1. Y4Ir3Au in P4/mmm, +2% uniaxial strain along [100]: DFT (PBEsol) E_strained − E_unstrained 1.351 meV atom⁻¹, uniaxial tensile stress (negative in compression) 0.815 GPa
2. Co6HfGe4 in P-6m2: PET-OMat-S (machine-learned potential) formation energy -0.32 eV per atom